Computed values

[r2SCAN] Dy2O3(01-11) surface (space group No. 164), terminated by O over Dy, from the bulk band edges (remark: 4f levels left out): E_vac − E_VBM = 5.75 eV
[r2SCAN] MgGe2O5(1 0 0) surface (space group No. 2), terminated by O over Mg, from the bulk band edges: E_vac − E_VBM = 7.95 eV
[HSE06] Cu2InGaTe2Se2(1 1 -1) surface (space group No. 5), terminated by Se over Ga, from the bulk band edges: E_vac − E_VBM = 5.42 eV
[r2SCAN] Na3LiP2O7(0 1 0) surface (space group No. 20), terminated by Li over a half layer of Na and 2 O, from the bulk band edges: E_vac − E_VBM = 5.61 eV